DFT results

Formula; Case; Method; Remark; Result
amorphous HfO2 with 6.7×10¹⁴ OH/cm²; "reaction [C5H7O2]* + HfCp(NMe2)3 → NMe2* + [C5H7O2]Hf(C5H5)(NMe2)2* (HfCp(NMe2)3 = (cyclopentadienyl)tris(dimethylamido)hafnium) at a full inhibitor layer of acetylacetone (enol) (bound by Hacac + OH* → C5H7O2* + H2O; 3.3 per nm²), 1.19 nm² surface unit cell, gas-phase pressure of 10 Pa"; transition-state theory on r2SCAN+rVV10; "not checked against measurements; a higher saddle may lie on the way; from a constrained structure, not a true saddle; one patch of a glass that a learned potential made; the product can fall back, so it assumes a further step that takes 1 s; with estimated vibrations"; "log10 of the net rate per site in s⁻¹, ignoring competing reactions (150 °C) -26.1; log10 of the net rate per site in s⁻¹, ignoring competing reactions (250 °C) -24.9; log10 of the net rate per site in s⁻¹, ignoring competing reactions (350 °C) -24.1"
*Zn(C2H5)2F → *Zn(C2H5)2 + *F over Mo(110); -; r2SCAN+rVV10//rev-vdW-DF2; "this method puts whole depositions too far uphill; a bond is so stretched that an adsorbate may be little more than its pieces"; reaction energy (each species adsorbed separately) -0.22 eV